First-principles data

Formula & Symmetry & Case & Functional & Remark & Substitution energy [eV] \\
\hline
FeSi-type AlPt & - & Zn_Pt, 1 in every 16 substituted & PET-OMat-S (machine-learned potential) & - & 1.8 \\
GeS2 & Fdd2, #43 & C_Ge (site 2 of 2), 1 in every 12 substituted & DFT (PBEsol) & - & 2.7 \\
La2C2N4O & C2/c, #15 & Ca_La, 1 in every 8 substituted & r2SCAN+SOC & - & 3.4 \\
chalcopyrite GaCuS2 & - & Rh_Cu, 1 in every 8 substituted & r2SCAN meta-GGA & - & 1.7 \\
CsCl-type HgCa & Pm-3m, #221 & Ag_Hg, 1 in every 16 substituted & SevenNet-0 (machine-learned potential) & - & 0.4 \\
PtCu3 & Pm-3m & Lu substituting for Pt, 1 in 8 & HSE06 hybrid DFT & - & 0.5 \\
AlIn3Sc2N6 & Pmm2, #25 & C_N (site 4 of 6), 1 in every 12 substituted & DFT-LDA & doubtful: it includes the strain energy of another functional's geometry & 4.1 \\
W2V5Ti & I4/mmm, #139 & Sc_Ti, 1 in every 4 substituted & r2SCAN meta-GGA & - & 1.1 \\
BaI2O6 & C2/c, #15 & K_Ba, 1 in every 4 substituted & MS0 & doubtful: it includes the strain energy of another functional's geometry & 5.6 \\
Mg3Ba2Si4 & P-1, #2 & Zr_Ba (14-fold site), 1 in every 8 substituted & r2SCAN+SOC & doubtful: it includes the strain energy of another functional's geometry & 2.4 \\
Ru3WTi4 & P4/mmm, #123 & Ta_Ti (8-fold site), 1 in every 16 substituted & r2SCAN meta-GGA & - & 0.5 \\
TiRu2PbO6 & R3, #146 & Sn_Pb, 1 in every 4 substituted & MACE-MPA-0 (machine-learned potential) & - & -0.4 \\
VMo3Se7Te & Cm, #8 & I_Se (site 3 of 5), 1 in every 28 substituted & rVV10 & - & 0.3 \\
Pb4SnS3Se2 & Imm2 & Ag substituting for Pb (site 4 of 4), 1 in 12 & DFT-LDA & - & 1.2 \\
Mg2AuAg & Fm-3m & Cd substituting for Au, 1 in 16 & PET-OMat-S (machine-learned potential) & - & 1.1 \\
Sr2Pt3AuGa4 & C222 & Si substituting for Ga (site 2 of 3), 1 in 12 & r2SCAN meta-GGA & - & 0.0 \\
Al8Ga3La3 & Immm, #71 & Si_Ga (10-fold site), 1 in every 9 substituted & MACE-MPA-0 (machine-learned potential) & - & 0.3 \\
Ti5HfC2N4 & Pmm2, #25 & Zr_Ti (site 5 of 5), 1 in every 20 substituted & HSE06 hybrid DFT & doubtful: it includes the strain energy of another functional's geometry & 0.1 \\
AuSr2 & I4/mcm, #140 & Cu_Au, 1 in every 8 substituted & DFT-LDA & doubtful: it includes the strain energy of another functional's geometry & 1.8 \\
Y4Zr3O12 & P-1 & Ta substituting for Zr (site 2 of 2), 1 in 6 & BEEF-vdW & doubtful: it includes the strain energy of another functional's geometry & 3.2 \\
Pt4LaCa & F-43m, #216 & Pd_Pt, 1 in every 16 substituted & r2SCAN+rVV10 & - & 0.4 \\
Ru2SrSiP & I4mm, #107 & Co_Ru, 1 in every 10 substituted & DFT (PBEsol) & - & 0.2 \\
TaTe2Br2 & C2/m & Sb substituting for Te (4-fold site), 1 in 16 & r2SCAN+D3(BJ) & - & 0.6 \\
CuFeTa4 & P4/mcc, #124 & Cr_Fe, 1 in every 4 substituted & r2SCAN meta-GGA & - & 0.3 \\